Calculated properties

Within PBE0@PBE, monoclinic ZrMoO$_5$ in Pm (-2% biaxial strain in the (010) plane) is found to have a calculated VBM–CBM gap of 2.74 eV.

tetragonal Sr$_3$Ti$_2$SnO$_9$ in P4/mmm was studied in PBE0, where its calculated VBM–CBM gap equals 4.09 eV.

orthorhombic ZrTa$_2$NbN$_4$ in Cmmm (at 3 GPa) was studied in PBEsol, where its calculated VBM–CBM gap equals 0.00 eV.

Within optB88-vdW, trigonal ZnAl$_2$HfO$_6$ in P-3m1 is found to have a calculated VBM–CBM gap of 1.06 eV.